{"compound": "Pt5Cu3", "space_group": "R-3m", "system": "He_i center", "method": "DFT (r2SCAN)", "excess volume of the cell with one added He atom over the pristine cell [Å3]": 6.6, "net cell magnetic moment change ΔM for one added He atom [Bohr magnetons]": 0.00}